Computed values

orthorhombic ordered Ta₀.₅Nb₀.₅B₂ [Immm] | LAK (remark: doubtful: it includes the strain energy of another functional's geometry) | energy of mixing from TaB2 and NbB2 in the P6/mmm structure: -5.135 meV/atom